DFT results

compound, symmetry, case, functional, result
Cu6O8Si, F-43m, -, MACE-MPA-0 (machine-learned potential), bulk modulus 45 GPa
Cs2GaF5, P4/mmm, -, HISS, calculated smallest direct gap 8.906 eV; hole mass (harmonic mean over directions) 3.630 m_e; shear modulus (Hill average) 13.79 GPa; Young's modulus (Hill average) 34.89 GPa; elastic constant C11 42.07 GPa; elastic constant C12 5.48 GPa
CrIn2N3Y6, C2/m, -, DFT-r2SCAN, calculated band gap 0.00 eV
CdGaAlSSe3, P1, -1% biaxial strain in the (001) plane, DFT-PBEsol, volume 24.3 Å³ per atom